Calculated properties

Compound; Space group; Case; Theory; Remark; Result
intermetallic NiAl; Pm-3m; vacancy-mediated migration of rhodium, Al sublattice, paired with V_Al, rich limits at the elemental references or the onset of spontaneous vacancy formation, other compounds not considered; PBEsol on r2SCAN geometries; "the same calculation in r2SCAN missed its lab check; a lower, disordered structure isn't counted; an upper bound; diffusion in real samples may be far faster"; "Ni-rich activation energy for diffusion via equilibrium vacancies 2.82 eV; Al-rich activation energy for diffusion via equilibrium vacancies 3.94 eV"
Pb single atom on pristine 1T-phase TiS2 monolayer, free-standing; -; transition-state structure for through-plane migration across the sheet; r2SCAN+rVV10; -; energy required to deform the sheet 4.63 eV
Si4O5N2 on Si(001); -; "Si atom (bonded to 4 O at 1.59 to 1.77 Å; 1.7 Å from the defect's centre; 3.4 Å into the amorphous Si4O5N2 from the interface) at an N vacancy (charge +1; 3.7 Å into the amorphous Si4O5N2 from the interface) in a stack"; PBEsol ΔSCF on HSE06 geometries; "atoms' shifts narrowly missed their lab check; one small model of the interface; atoms move off their sites; the frozen core made Si's shifts 12% too large in test molecules"; "ΔEB(Si 2p) relative to the same atom in the defect-free system 1.58 eV; initial-state part of the defect-induced Si 2p BE shift (same atom, with vs. without the defect) 1.57 eV; core-hole screening contribution to the Si 2p shift with respect to the same atom in the absence of the defect 0.01 eV"
wurtzite AlN with 12.5% Mg and 12.5% Si on the cation sublattice; -; zero stress, single Al36Mg6Si6N48 SQS, homogeneous polarization switching via the nonpolar h-BN-like phase; DFT-PBEsol; not checked against measurements; "switching barrier Eb 191.4 meV per formula unit; energy of the switched state referenced to the as-built state, dopants staying on the same sites -1.1 meV per formula unit; spontaneous polarization Ps (half the switched charge along c) 133.5 μC/cm2"
β-Ga2O3(010) slab with a fluorinated surface holding 11.6 F per nm²; -; reaction Ga* + PMe3(g) → Ga(PMe3)* at a top Ga atom (originally bonded to 3 F and 2 O), lateral cell area of 1.37 nm²; RPBE//r2SCAN+rVV10; "not checked against measurements; the surface is metastable, as it has a lower form"; reaction energy for uptake of the ligand -1.35 eV
amorphous mixed oxide of indium, gallium and zinc in the atomic proportions 4:2:3; -; "O atom (neighbours Ga at 1.98 Å (which has 6 O), In at 2.06 Å (5 O), In at 2.09 Å (5 O); 3.71 Å from the defect) at an O vacancy holding one H (charge +1; as H on metal; the missing O was bonded to 1 In, 1 Ga and 2 Zn; nearest metals Zn at 1.9 Å, Zn at 2.0 Å, Ga at 2.9 Å, Ga at 3.0 Å and In at 3.7 Å)"; r2SCAN ΔSCF; "not checked against measurements; a learned potential made the glass; includes a lasting rearrangement of the glass; without the cell's charged background, about 0.2 eV higher per unit of positive charge"; core-electron binding energy shift ΔCEBE of O 1s from the O mean in the defect-free film -0.28 eV
H2SO4-mediated Si–O bond hydrolysis in SiF3–OSi(OH)3 (SiO2 cluster model) in water; -; extra explicit H2O: 3, etchant: 1 mol/L, preassociated, mechanism: associative; ωB97M-V/SMD//B3LYP-D4; "this method missed its lab check; the vibrations don't confirm a saddle"; relative Gibbs energy of TS4 (Si-O bond breaking, 25 °C, separated reactants set to zero) 43.2 kJ/mol
thermal ALD of TaSi2 on Si-terminated TaSi2(10-12) from Ta(N(CH3)2)5, then SiH4; -; doses: 10 Pa for 2 s then 100 Pa for 10 s, with 5 s purges; a mean-field microkinetic model on optB88-vdW//rev-vdW-DF2 (worse than guessing on published processes); "this model missed its lab check; the model has no sink for the precursor's carbon, so any that stays limits growth; saturation is unsure, as dense layers rebuild the surface; no growth of TaSi2, with solid Si3N4 favoured; that may be false, as this functional puts deposition too far uphill"; "net Si atom uptake per ALD cycle at 100 °C 0.00 atoms/nm²; net Ta atom uptake per ALD cycle at 100 °C 0.00 atoms/nm²"
CH3C(CH3)C(CH3)CH3(ads) → CH3C(CH2)C(CH3)CH3(ads) + H(ads) on Al-terminated RuAl(100); -; -; RPBE//rev-vdW-DF2; -; ETS − E(gas-phase reactant) 1.55 eV
amorphous In-Ga-Zn oxide (In:Ga:Zn = 1:3:6); -; "In atom (bonded to 6 O; 3.81 Å from the defect) at an O vacancy (charge +2; the missing O was bonded to 2 Ga and 1 Zn; nearest metals Ga at 1.8 Å, Zn at 2.0 Å, Ga at 2.7 Å, Zn at 3.0 Å and Zn at 3.5 Å)"; DFT-r2SCAN; "such values missed their lab check, which had only other elements; a learned potential made the glass; includes a lasting rearrangement of the glass"; "¹¹⁵In NMR quadrupolar coupling parameter C_Q -186 MHz; quadrupolar asymmetry 0.30"
amorphous In-Zn oxide (In:Zn = 1:2); -; "Zn atom (neighbours O at 1.91, 1.92 and 2.10 Å; nearest metal Zn at 2.78 Å; 1.91 Å from the defect) at an O vacancy (charge +1; the missing O was bonded to 1 In and 2 Zn; nearest metals Zn at 1.9 Å, Zn at 1.9 Å, In at 2.1 Å, Zn at 3.3 Å and Zn at 3.4 Å)"; DFT-r2SCAN; "not checked against measurements; a learned potential made the glass; the isotropic part lacks core polarization; this form is never the stable one in HSE06"; "isotropic ⁶⁷Zn hyperfine coupling constant 126 MHz; ⁶⁷Zn HFC tensor principal value of least magnitude 119 MHz; intermediate-magnitude principal value of the ⁶⁷Zn hyperfine tensor 121 MHz; zinc-67 principal hyperfine parameter A of largest magnitude 138 MHz"
otherwise H-terminated Si(001)-(2×1); -; reaction CH3* + H* → CH4(g) (recombinative desorption) at the two atoms of one dimer (Ge-CH3 and Ge-H), 2.36 nm² slab cell; ωB97M-V//r2SCAN+rVV10; not checked against measurements; "reaction energy with products at infinite separation 1.32 eV; energy change of reaction up to the adsorbed products 1.09 eV; desorption energy of the volatile product 0.23 eV"